Calculated properties

Compound & Case & Method & Remark & Result \\
\hline
gas-phase reaction Ge(hmds)2 → Ge(hmds) + hmds & hmds: bis(trimethylsilyl)amido & ωB97M-V//PBE0-D3(BJ) & not checked against measurements & reaction enthalpy for bond cleavage at 298 K 350.4 kJ mol⁻¹; reaction Gibbs energy, Δ$_{r}$G, at T = 298 K and p = 1 bar 276 kJ mol⁻¹; reaction Gibbs energy, Δ$_{r}$G, at T = 500 K and p = 1 bar 224 kJ mol⁻¹; reaction Gibbs energy, Δ$_{r}$G, at T = 700 K and p = 1 bar 174 kJ mol⁻¹ \\
gas-phase reaction SiH3(iPr) → SiH3 + iPr & - & ωB97M-V//PBE0-D3(BJ) & - & reaction enthalpy for bond cleavage at 298 K 342.9 kJ mol⁻¹; reaction Gibbs energy, Δ$_{r}$G, at T = 298 K and p = 1 bar 290 kJ mol⁻¹; reaction Gibbs energy, Δ$_{r}$G, at T = 500 K and p = 1 bar 255 kJ mol⁻¹; reaction Gibbs energy, Δ$_{r}$G, at T = 700 K and p = 1 bar 220 kJ mol⁻¹ \\
gas-phase reaction Pb(OEt)4 → Pb(OEt)3 + OEt & - & ωB97M(2)//PBE0-D3(BJ) & not checked against measurements & reaction enthalpy for bond cleavage at 298 K 201.8 kJ mol⁻¹ \\
gas-phase reaction ZnMe(NHEt) → ZnMe + NHEt & - & ωB97M(2)//PBE0-D3(BJ) & not checked against measurements & reaction enthalpy for bond cleavage at 298 K 330.4 kJ mol⁻¹ \\
gas-phase reaction FeCpMe(CO)2 → FeCpMe(CO) + CO & - & CCSD(T)//PBE0-D3(BJ) & a large T1 diagnostic & reaction enthalpy for bond cleavage at 298 K 171.1 kJ mol⁻¹ \\
gas-phase reaction ReCl4 → ReCl3 + Cl & - & r2SCAN-D4//PBE0-D3(BJ) & a ground state's spin is unsure & reaction enthalpy for bond cleavage at 298 K 331.6 kJ mol⁻¹ \\
gas-phase reaction PH2Et → PH2 + Et & - & PBE0-D3(BJ) & - & reaction enthalpy for bond cleavage at 298 K 283.7 kJ mol⁻¹; ΔS of reaction at T = 298 K and p = 1 bar 179 J/(mol K) \\
the gas-phase reaction MoO2I2 → MoO2I + I & - & PBE0-D3(BJ) & - & reaction enthalpy for bond cleavage at 298 K 281.4 kJ mol⁻¹; ΔS of reaction at T = 298 K and p = 1 bar 147 J/(mol K) \\
gas-phase reaction WCl5(thf) → WCl5 + THF & thf: tetrahydrofuran & r2SCAN-D4//PBE0-D3(BJ) & this method missed its lab check; spin-orbit coupling is treated only roughly & reaction enthalpy for bond cleavage at 298 K 96.3 kJ mol⁻¹ \\
gas-phase reaction Ni(allyl)(hfac) → Ni(allyl) + hfac & hfac: hexafluoroacetylacetonato & PBE0-D3(BJ) & not checked against measurements & reaction enthalpy for bond cleavage at 298 K 469.4 kJ mol⁻¹; ΔS of reaction at T = 298 K and p = 1 bar 222 J/(mol K) \\
gas-phase reaction LaCp2(iPr) → LaCp2 + iPr & - & CCSD(T)//PBE0-D3(BJ) & not checked against measurements; a large T1 diagnostic & reaction enthalpy for bond cleavage at 298 K 248.3 kJ mol⁻¹ \\
gas-phase reaction Y(NHMe)3 → Y(NHMe)2 + NHMe & - & CCSD(T)//PBE0-D3(BJ) & not checked against measurements & reaction enthalpy for bond cleavage at 298 K 369.5 kJ mol⁻¹ \\
gas-phase reaction Ru(CO)3(tBu-dad) → Ru(CO)3 + tBu-dad & tBu-dad: 1,4-di-tert-butyl-1,4-diazabutadiene & CCSD(T)//PBE0-D3(BJ) & not checked against measurements & reaction enthalpy for bond cleavage at 298 K 275.5 kJ mol⁻¹ \\
gas-phase reaction ZrI4 → ZrI3 + I & - & ωB97M-V//PBE0-D3(BJ) & not checked against measurements & reaction enthalpy for bond cleavage at 298 K 305.9 kJ mol⁻¹; reaction Gibbs energy, Δ$_{r}$G, at T = 298 K and p = 1 bar 261 kJ mol⁻¹; reaction Gibbs energy, Δ$_{r}$G, at T = 500 K and p = 1 bar 229 kJ mol⁻¹; reaction Gibbs energy, Δ$_{r}$G, at T = 700 K and p = 1 bar 197 kJ mol⁻¹ \\
gas-phase reaction GeMe3(SiH3) → GeMe3 + SiH3 & - & CCSD(T)//PBE0-D3(BJ) & - & reaction enthalpy for bond cleavage at 298 K 309.8 kJ mol⁻¹ \\
the gas-phase reaction WF2Cl4 → WFCl4 + F & - & PBE0-D3(BJ) & - & reaction enthalpy for bond cleavage at 298 K 373.4 kJ mol⁻¹; ΔS of reaction at T = 298 K and p = 1 bar 159 J/(mol K) \\
gas-phase reaction YCp2(OtBu) → YCp2 + OtBu & - & r2SCAN-D4//PBE0-D3(BJ) & not checked against measurements & reaction enthalpy for bond cleavage at 298 K 469.4 kJ mol⁻¹ \\
gas-phase reaction GeMe3(Me-amd) → GeMe2(Me-amd) + Me & Me-amd: N,N'-dimethylacetamidinato & ωB97M-V//PBE0-D3(BJ) & - & reaction enthalpy for bond cleavage at 298 K 334.5 kJ mol⁻¹; reaction Gibbs energy, Δ$_{r}$G, at T = 298 K and p = 1 bar 283 kJ mol⁻¹; reaction Gibbs energy, Δ$_{r}$G, at T = 500 K and p = 1 bar 248 kJ mol⁻¹; reaction Gibbs energy, Δ$_{r}$G, at T = 700 K and p = 1 bar 213 kJ mol⁻¹ \\
gas-phase reaction Hf(SH)4 → Hf(SH)3 + SH & - & ωB97M(2)//PBE0-D3(BJ) & not checked against measurements & reaction enthalpy for bond cleavage at 298 K 401.3 kJ mol⁻¹ \\
gas-phase reaction Zn(Me-amd)2 → Zn(Me-amd) + Me-amd & Me-amd: N,N'-dimethylacetamidinato & CCSD(T)//PBE0-D3(BJ) & not checked against measurements; the program warned about an electronic state & reaction enthalpy for bond cleavage at 298 K 396.6 kJ mol⁻¹ \\
gas-phase reaction LaCp3(NCMe) → LaCp3 + MeCN & NCMe: acetonitrile & ωB97M(2)//PBE0-D3(BJ) & not checked against measurements & reaction enthalpy for bond cleavage at 298 K 68.7 kJ mol⁻¹ \\
gas-phase reaction BBr3(thf) → BBr3 + THF & thf: tetrahydrofuran & ωB97M(2)//PBE0-D3(BJ) & this method missed its lab check & reaction enthalpy for bond cleavage at 298 K 85.8 kJ mol⁻¹ \\
gas-phase reaction Ti(SiH3)(OMe)3 → Ti(OMe)3 + SiH3 & - & r2SCAN-D4//PBE0-D3(BJ) & not checked against measurements & reaction enthalpy for bond cleavage at 298 K 205.1 kJ mol⁻¹ \\
the gas-phase reaction MoF5(NHtBu) → MoF5 + NHtBu & - & CCSD(T)//PBE0-D3(BJ) & not checked against measurements & reaction enthalpy for bond cleavage at 298 K 229.6 kJ mol⁻¹ \\
gas-phase reaction Ir(acac)(C4H6) → Ir(acac) + butadiene & C4H6: butadiene, acac: acetylacetonato & r2SCAN-D4//PBE0-D3(BJ) & not checked against measurements & reaction enthalpy for bond cleavage at 298 K 407.9 kJ mol⁻¹ \\
gas-phase reaction TeMePh → TeMe + Ph & - & ωB97M-V//PBE0-D3(BJ) & not checked against measurements; spin-orbit coupling is treated only roughly & reaction enthalpy for bond cleavage at 298 K 259.5 kJ mol⁻¹; reaction Gibbs energy, Δ$_{r}$G, at T = 298 K and p = 1 bar 211 kJ mol⁻¹; reaction Gibbs energy, Δ$_{r}$G, at T = 500 K and p = 1 bar 177 kJ mol⁻¹; reaction Gibbs energy, Δ$_{r}$G, at T = 700 K and p = 1 bar 143 kJ mol⁻¹ \\
gas-phase reaction Si(CF3)(OMe)3 → Si(CF3)(OMe)2 + OMe & - & r2SCAN-D4//PBE0-D3(BJ) & not checked against measurements & reaction enthalpy for bond cleavage at 298 K 477.4 kJ mol⁻¹ \\
the gas-phase reaction SbCl2(NEtMe) → SbCl2 + NEtMe & - & PBE0-D3(BJ) & not checked against measurements & reaction enthalpy for bond cleavage at 298 K 223.6 kJ mol⁻¹; ΔS of reaction at T = 298 K and p = 1 bar 188 J/(mol K) \\
gas-phase reaction SnI → Sn + I & - & ωB97M-V//PBE0-D3(BJ) & spin-orbit coupling is treated only roughly & reaction enthalpy for bond cleavage at 298 K 240.4 kJ mol⁻¹; reaction Gibbs energy, Δ$_{r}$G, at T = 298 K and p = 1 bar 217 kJ mol⁻¹; reaction Gibbs energy, Δ$_{r}$G, at T = 500 K and p = 1 bar 202 kJ mol⁻¹; reaction Gibbs energy, Δ$_{r}$G, at T = 700 K and p = 1 bar 185 kJ mol⁻¹ \\
gas-phase reaction TiF4(CO) → TiF4 + CO & - & r2SCAN-D4//PBE0-D3(BJ) & not checked against measurements & reaction enthalpy for bond cleavage at 298 K 12.8 kJ mol⁻¹ \\
gas-phase reaction HfCl(OH)3 → HfCl(OH)2 + OH & - & ωB97M-V//PBE0-D3(BJ) & not checked against measurements & reaction enthalpy for bond cleavage at 298 K 544.6 kJ mol⁻¹; reaction Gibbs energy, Δ$_{r}$G, at T = 298 K and p = 1 bar 500 kJ mol⁻¹; reaction Gibbs energy, Δ$_{r}$G, at T = 500 K and p = 1 bar 471 kJ mol⁻¹; reaction Gibbs energy, Δ$_{r}$G, at T = 700 K and p = 1 bar 443 kJ mol⁻¹ \\
gas-phase reaction MoCl5(NH2) → MoCl5 + NH2 & - & ωB97M-V//PBE0-D3(BJ) & not checked against measurements; unsure, as CCSD(T) disagrees & reaction enthalpy for bond cleavage at 298 K 125.0 kJ mol⁻¹; reaction Gibbs energy, Δ$_{r}$G, at T = 298 K and p = 1 bar 77 kJ mol⁻¹; reaction Gibbs energy, Δ$_{r}$G, at T = 500 K and p = 1 bar 44 kJ mol⁻¹; reaction Gibbs energy, Δ$_{r}$G, at T = 700 K and p = 1 bar 12 kJ mol⁻¹ \\